ordered In₀.₅Ga₀.₅Se (No. 186) / PBE+D3(BJ) (remark: without LO-TO splitting) / highest zone-center phonon frequency 270 cm⁻¹
Mo₃S₄Te₂ (No. 8) / MACE-MPA-0+D3(BJ) (machine-learned potential) (remark: without LO-TO splitting) / highest zone-center phonon frequency 419 cm⁻¹
ordered ZnS₀.₈Te₀.₂ (No. 119) / DFT-PBEsol (remark: without LO-TO splitting) / highest zone-center phonon frequency 317 cm⁻¹
CrFeB8 (P2/m) / DFT-PBE (remark: without LO-TO splitting) / highest zone-center phonon frequency 943 cm⁻¹
FePd (R-3m) / DFT-PBE (remark: without LO-TO splitting) / highest zone-center phonon frequency 231 cm⁻¹
GaNbS2Se2 (Pm) / PBE+D3(BJ) (remark: without LO-TO splitting) / highest zone-center phonon frequency 348 cm⁻¹
AgCu₂Sn (No. 31) / PET-OMAD-S (machine-learned potential) (remark: without LO-TO splitting) / highest zone-center phonon frequency 193 cm⁻¹
ordered Mg₀.₅Cd₀.₅I₂ (No. 12) / PET-OMat-S+D3(BJ) (machine-learned potential) (remark: without LO-TO splitting) / highest zone-center phonon frequency 231 cm⁻¹